Calculated properties

WC run on BaCo2N2 (I4/mcm) finished: density of states within about 0.4 eV of the Fermi level = 0.287 states/eV per atom